Computed values

beta-gallium oxide (space group C2/m, No. 12), beryllium on the gallium site next to tin on the gallium site, in its lowest form at each charge by DD-r2SCAN (remark: not checked against measurements) → ΔV_rel (q = +1, EF = EV) 0.0 Å3, Ω_rel for q = +1 with EF at the conduction-band minimum 7.2 Å3
4H-SiC (space group P63mc), S on C's site next to Ti on Si's site, in its lowest form at each charge by DD-r2SCAN (remark: not checked against measurements) → ΔV_rel (q = +1, EF = EV) 14.7 Å3, Ω_rel for q = +1 with EF at the conduction-band minimum 15.2 Å3, biaxial strain coefficient of the formation energy ((001) plane, tensile strain positive) in charge state +1, Fermi energy at the valence-band maximum -557 meV/%, lowest slope of formation energy vs. tensile strain among defect orientations, uniaxial stress along [100], charge +1, Fermi level at the valence band maximum -228 meV/%, strain coefficient of the formation energy (tension positive) for uniaxial loading along [100] with free lateral relaxation, most positive over orientations, charge +1, Fermi level at EV -211 meV/%
cubic scandium oxide, zirconium on the scandium site next to an oxygen vacancy, in its lowest form at each charge by DFT (r2SCAN) (remark: not checked against measurements) → ΔV_rel (q = -1, EF = EV) 4.1 Å3, Ω_rel for q = -1 with EF at the conduction-band minimum 2.8 Å3, minimum dE_f/dε over defect orientations for biaxial tensile strain in the (001) plane, q = -1, EF at the VBM -73 meV/%, largest (most positive) strain derivative of the formation energy among defect orientations, (001) biaxial tension, charge state -1, Fermi level at the valence band maximum -15 meV/%, lowest slope of formation energy vs. tensile strain among defect orientations, uniaxial stress along [110], charge -1, Fermi level at the valence band maximum -41 meV/%, strain coefficient of the formation energy (tension positive) for uniaxial loading along [110] with free lateral relaxation, most positive over orientations, charge -1, Fermi level at EV -5 meV/%
zinc-blende GaP (space group F-43m), Be on Ga's site, in its lowest form at each charge by DD-r2SCAN (remark: not checked against measurements) → ΔV_rel (q = -1, EF = EV) -10.9 Å3, Ω_rel for q = -1 with EF at the conduction-band minimum -8.1 Å3, biaxial strain coefficient of the formation energy ((001) plane, tensile strain positive) in charge state -1, Fermi energy at the valence-band maximum 71 meV/%, rate of change of formation energy with axial tensile strain, stress applied along [110] only, charge -1, electron chemical potential at the valence band maximum 35 meV/%
HfZrO4 (space group Pc), F on O's site next to Sc on Hf's site, an ordered alloy, in its lowest form at each charge by hybrid DFT (HSE06) (remark: not checked against measurements) → ΔV_rel (q = -2, EF = EV) 6.0 Å3, Ω_rel for q = -2 with EF at the conduction-band minimum 2.5 Å3, biaxial strain coefficient of the formation energy ((001) plane, tensile strain positive) in charge state -2, Fermi energy at the valence-band maximum -39 meV/%, rate of change of formation energy with axial tensile strain, stress applied along [100] only, charge -2, electron chemical potential at the valence band maximum 45 meV/%
wurtzite gallium nitride, lithium on the gallium site next to phosphorus on the nitrogen site, in its lowest form at each charge by hybrid DFT (HSE06) (remark: not checked against measurements) → ΔV_rel (q = -1, EF = EV) 11.7 Å3, Ω_rel for q = -1 with EF at the conduction-band minimum 5.6 Å3, biaxial strain coefficient of the formation energy ((001) plane, tensile strain positive) in charge state -1, Fermi energy at the valence-band maximum -299 meV/%, rate of change of formation energy with axial tensile strain, stress applied along [100] only, charge -1, electron chemical potential at the valence band maximum -102 meV/%
trimolybdenum silicide (space group Pm-3n, No. 223), Br bound to the Si vacancy, Br next to 12 Mo by DFT (r2SCAN) (remark: rough, from a coarse k-mesh) → defect relaxation volume 5.4 Å3
monoclinic HfO2 (space group P21/c), Sn on Hf's site next to interstitial N, in its lowest form at each charge by hybrid DFT (HSE06) (remark: not checked against measurements) → ΔV_rel (q = -3, EF = EV) 6.1 Å3, Ω_rel for q = -3 with EF at the conduction-band minimum 5.9 Å3, biaxial strain coefficient of the formation energy ((001) plane, tensile strain positive) in charge state -3, Fermi energy at the valence-band maximum -40 meV/%, rate of change of formation energy with axial tensile strain, stress applied along [100] only, charge -3, electron chemical potential at the valence band maximum -81 meV/%
BN (space group F-43m), interstitial K, in the lowest form on its migration path by hybrid DFT (HSE06) (remark: a rival form or path lies close; not checked against measurements) → ΔV_rel (q = +1, EF = EV) 18.7 Å3, Ω_rel for q = +1 with EF at the conduction-band minimum 19.2 Å3
monoclinic zirconia, tantalum on the zirconium site next to the hydrogen interstitial, in its lowest form at each charge by hybrid DFT (HSE06) (remark: not checked against measurements) → ΔV_rel (q = -1, EF = EV) -0.5 Å3, Ω_rel for q = -1 with EF at the conduction-band minimum 0.0 Å3
zinc-blende AlAs (space group F-43m), O on As's site next to a vacancy of Al, in its lowest form at each charge by DFT (r2SCAN) (remark: not checked against measurements) → ΔV_rel (q = -1, EF = EV) -32.5 Å3, Ω_rel for q = -1 with EF at the conduction-band minimum -29.3 Å3, minimum dE_f/dε over defect orientations for biaxial tensile strain in the (001) plane, q = -1, EF at the VBM 128 meV/%, largest (most positive) strain derivative of the formation energy among defect orientations, (001) biaxial tension, charge state -1, Fermi level at the valence band maximum 178 meV/%, lowest slope of formation energy vs. tensile strain among defect orientations, uniaxial stress along [110], charge -1, Fermi level at the valence band maximum 35 meV/%, strain coefficient of the formation energy (tension positive) for uniaxial loading along [110] with free lateral relaxation, most positive over orientations, charge -1, Fermi level at EV 140 meV/%
zinc-blende CdTe (space group F-43m), P on Te's site, in its lowest form at each charge by hybrid DFT (HSE06) (remark: not checked against measurements) → ΔV_rel (q = -1, EF = EV) -23.3 Å3, Ω_rel for q = -1 with EF at the conduction-band minimum -37.1 Å3, biaxial strain coefficient of the formation energy ((001) plane, tensile strain positive) in charge state -1, Fermi energy at the valence-band maximum 40 meV/%, rate of change of formation energy with axial tensile strain, stress applied along [110] only, charge -1, electron chemical potential at the valence band maximum 20 meV/%
α-germanium, substitutional osmium atom, in its lowest form at each charge by DD-r2SCAN → ΔV_rel (q = -1, EF = EV) -0.9 Å3, Ω_rel for q = -1 with EF at the conduction-band minimum -8.6 Å3, minimum dE_f/dε over defect orientations for biaxial tensile strain in the (001) plane, q = -1, EF at the VBM -23 meV/%, largest (most positive) strain derivative of the formation energy among defect orientations, (001) biaxial tension, charge state -1, Fermi level at the valence band maximum 19 meV/%, lowest slope of formation energy vs. tensile strain among defect orientations, uniaxial stress along [110], charge -1, Fermi level at the valence band maximum -38 meV/%, strain coefficient of the formation energy (tension positive) for uniaxial loading along [110] with free lateral relaxation, most positive over orientations, charge -1, Fermi level at EV 16 meV/%
w-aluminum nitride, gallium on the aluminum site next to a native nitrogen interstitial, in its lowest form at each charge by DD-r2SCAN (remark: not checked against measurements) → ΔV_rel (q = +1, EF = EV) 13.2 Å3, Ω_rel for q = +1 with EF at the conduction-band minimum 20.3 Å3, biaxial strain coefficient of the formation energy ((001) plane, tensile strain positive) in charge state +1, Fermi energy at the valence-band maximum -166 meV/%, lowest slope of formation energy vs. tensile strain among defect orientations, uniaxial stress along [100], charge +1, Fermi level at the valence band maximum -80 meV/%, strain coefficient of the formation energy (tension positive) for uniaxial loading along [100] with free lateral relaxation, most positive over orientations, charge +1, Fermi level at EV -17 meV/%
C (space group Fd-3m), Hf on C's site, in its lowest form at each charge by DD-r2SCAN → ΔV_rel (q = -1, EF = EV) 16.5 Å3, Ω_rel for q = -1 with EF at the conduction-band minimum 15.6 Å3, minimum dE_f/dε over defect orientations for biaxial tensile strain in the (001) plane, q = -1, EF at the VBM -883 meV/%, largest (most positive) strain derivative of the formation energy among defect orientations, (001) biaxial tension, charge state -1, Fermi level at the valence band maximum -816 meV/%, lowest slope of formation energy vs. tensile strain among defect orientations, uniaxial stress along [110], charge -1, Fermi level at the valence band maximum -437 meV/%, strain coefficient of the formation energy (tension positive) for uniaxial loading along [110] with free lateral relaxation, most positive over orientations, charge -1, Fermi level at EV -404 meV/%
c-silicon, substitutional gallium atom next to a monovacancy, in its lowest form at each charge by hybrid DFT (HSE06) → ΔV_rel (q = +1, EF = EV) -3.4 Å3, Ω_rel for q = +1 with EF at the conduction-band minimum -6.3 Å3, biaxial strain coefficient of the formation energy ((001) plane, tensile strain positive) in charge state +1, Fermi energy at the valence-band maximum 26 meV/%, lowest slope of formation energy vs. tensile strain among defect orientations, uniaxial stress along [110], charge +1, Fermi level at the valence band maximum 9 meV/%, strain coefficient of the formation energy (tension positive) for uniaxial loading along [110] with free lateral relaxation, most positive over orientations, charge +1, Fermi level at EV 16 meV/%
Al3 Ru2 (space group I4/mmm, No. 139), Ar bound to the Al vacancy, the lowest of the inequivalent Al sites, Ar next to 5 Ru and 9 Al by DFT (r2SCAN) (remark: rough, from a coarse k-mesh) → defect relaxation volume 7.4 Å3
theta-alumina, ruthenium interstitial, in the lowest form on its migration path by hybrid DFT (HSE06) (remark: not checked against measurements) → ΔV_rel (q = +1, EF = EV) 14.7 Å3, Ω_rel for q = +1 with EF at the conduction-band minimum 22.0 Å3
tantalum trialuminide (space group I4/mmm, No. 139), nitrogen interstitial next to a tantalum vacancy, D022 structure by DFT (r2SCAN) → relaxation volume in a 256-site supercell -0.1 Å3, nearest defect atom–Al distance 1.94 Å, offset of the N atom from the centre of the vacant lattice site 1.75 Å, Bader net charge of the nitrogen atom forming the defect -2.71 e
zinc-blende InP (space group F-43m), Se on P's site next to interstitial H, in its lowest form at each charge by DFT (r2SCAN) → relaxation volume of the defect with charge 0 10.4 Å3, dE_f/dε for biaxial strain in the (001) plane, tension positive, q = 0 -40 meV/%, minimum ∂E_form/∂ε over orientations, uniaxial tension along [110] with lateral relaxation, charge state 0 -21 meV/%, dE_f/dε for uniaxial stress ∥ [110] (ε > 0 in tension, q = 0, max. over orientations) -19 meV/%
NiSi2 (space group Fm-3m), O migration by the interstitial mechanism, at the highest saddle for diffusion in three dimensions, O next to 3 Si and 1 Ni by DFT (r2SCAN) (remark: rough, from a coarse k-mesh) → defect relaxation volume 10.0 Å3
NbB2 (space group P6/mmm), O trapped at a vacancy of Nb, O next to 2 B by DFT (r2SCAN) (remark: the real crystal is probably full of vacancies, unlike this ideal one; rough, from a coarse k-mesh) → defect relaxation volume 2.5 Å3
β-silicon nitride (space group P63/m, No. 176), iron interstitial, in its lowest form at each charge by hybrid DFT (HSE06) (remark: not checked against measurements) → relaxation volume of the defect with charge 0 1.3 Å3
lutetium monosilicide (space group Cmcm, No. 63), nitrogen interstitial next to a lutetium vacancy, in a hole beside the vacant site by DFT (r2SCAN) (remark: probably only metastable against splitting into two defects) → relaxation volume in a 192-site supercell 0.2 Å3, nearest defect atom–Si distance 1.92 Å, offset of the N atom from the centre of the vacant lattice site 2.13 Å, Bader net charge of the nitrogen atom forming the defect -2.07 e
bixbyite indium oxide (space group Ia-3, No. 206), hafnium on the indium site next to nitrogen on the oxygen site, in its lowest form at each charge by DFT (r2SCAN) (remark: the pair may not be bound; not checked against measurements) → ΔV_rel (q = +1, EF = EV) 1.3 Å3, Ω_rel for q = +1 with EF at the conduction-band minimum 6.7 Å3
zircon-type hafnium silicate, boron on the silicon site next to fluorine on the oxygen site, in its lowest form at each charge by DFT (r2SCAN) (remark: the pair may not be bound; not checked against measurements) → ΔV_rel (q = -2, EF = EV) 0.7 Å3, Ω_rel for q = -2 with EF at the conduction-band minimum -7.3 Å3, biaxial strain coefficient of the formation energy ((001) plane, tensile strain positive) in charge state -2, Fermi energy at the valence-band maximum 57 meV/%, lowest slope of formation energy vs. tensile strain among defect orientations, uniaxial stress along [100], charge -2, Fermi level at the valence band maximum 8 meV/%, strain coefficient of the formation energy (tension positive) for uniaxial loading along [100] with free lateral relaxation, most positive over orientations, charge -2, Fermi level at EV 46 meV/%
ZB gallium arsenide, boron on the gallium site next to a gallium-on-arsenic antisite, in its lowest form at each charge by hybrid DFT (HSE06) (remark: the spin is unsure) → relaxation volume of the defect with charge 0 -12.9 Å3, biaxial strain coefficient of the defect formation energy ((001) plane, tensile positive), lowest value over all orientations, charge state 0 29 meV/%, max. slope of formation energy vs. (001) biaxial tensile strain across orientational variants of the defect, charge 0 86 meV/%, minimum ∂E_form/∂ε over orientations, uniaxial tension along [110] with lateral relaxation, charge state 0 12 meV/%, dE_f/dε for uniaxial stress ∥ [110] (ε > 0 in tension, q = 0, max. over orientations) 70 meV/%
NiSi (space group Pnma), interstitial I, most stable site, I takes a site of Si and pushes that atom out, I next to 5 Ni and 3 Si, one Si atom moved from its own site to a site of Ni, host Ni displaced off the lattice sites by DFT (r2SCAN) (remark: rough, from a coarse k-mesh) → defect relaxation volume 32.2 Å3
sinoite (disilicon dinitride oxide), carbon on the nitrogen site next to an oxygen vacancy, in its lowest form at each charge by hybrid DFT (HSE06) (remark: not checked against measurements) → relaxation volume of the defect with charge 0 -3.8 Å3
rutile germanium dioxide (space group P42/mnm, No. 136), mercury on the germanium site, in its lowest form at each charge by hybrid DFT (HSE06) (remark: not checked against measurements) → relaxation volume of the defect with charge 0 11.3 Å3
Al3 Zr4 (space group P6/mmm, No. 191), rearranged defect originating from N_Zr, begun on the 2e Zr site by DFT (r2SCAN) (remark: a host atom left its site as it relaxed; it's magnetic in only some functionals) → relaxation volume in a 189-site supercell -5.5 Å3, nearest defect atom–Zr distance 2.01 Å, N distance from the center of its starting site 1.54 Å, Bader net charge of the nitrogen atom forming the defect -1.76 e
Al1 Sc1 (space group Pm-3m, No. 221), interstitial boron (B_{i}) diffusion, at the highest saddle for diffusion in three dimensions, B next to 3 Al and 2 Sc, host Al displaced off the lattice sites by DFT (r2SCAN) (remark: rough, from a coarse k-mesh) → defect relaxation volume 13.9 Å3